Simulation summary

Q: What does harmonic transition-state theory on rev-vdW-DF2 give for the reaction CHCHC* → CHC* + CH* on Al/Cu-terminated θ-CuAl2(101) (remark: this method missed its lab check on barriers)?
A: The log10 of the forward rate constant in s⁻¹ at 200 °C is -2.2, the log10 of the forward rate constant in s⁻¹ at 300 °C is 0.5, the log10 of the forward rate constant in s⁻¹ at 400 °C is 2.4 and the log10(k_rev/s⁻¹) at 300 °C, per site at unit coverages is 8.2.

Q: What does harmonic transition-state theory on RPBE//rev-vdW-DF2 give for the reaction chd* → cyclo[CH2CHCHCHCHCH]* + H* on Mo(110) precovered with 2.3 (EtCp) per nm² (1.75 nm² cell, chd: 1,3-cyclohexadiene) (remark: may be too fast, as any rise to the separated fragments isn't counted; the reactant is unbound in this method, so this means little)?
A: The log10 of the forward rate constant in s⁻¹ at 200 °C is 11.8, the log10 of the forward rate constant in s⁻¹ at 300 °C is 12.1 and the log10 of the forward rate constant in s⁻¹ at 400 °C is 12.3.